Calculated properties

compound  symmetry  case  functional  remark  speed of sound (longitudinal, polycrystalline) [km s⁻¹]  polycrystalline shear wave velocity [km s⁻¹]  Debye temperature (elastic) [K]  experiment
HgSe  F-43m, no. 216  on the lattice of HgS  Stillinger-Weber (force field)  -  3.251  1.434  164.5  unstrained HgSe (sphalerite, F-43m): Debye temperature 153 K (0 K)
L12 TaIr3  Pm-3m, no. 221  -  PET-OMAD-S (machine-learned potential)  -  5.269  3.091  417.1  -
magnesioferrite (MgFe2O4)  -  -  CHGNet 0.3.0 (machine-learned potential)  not the ground state  6.252  3.165  472.9  -
Cs2SeBrF6  Fm-3m, no. 225  -  PET-MAD-S 1.6 (machine-learned potential)  -  2.373  0.982  116.9  -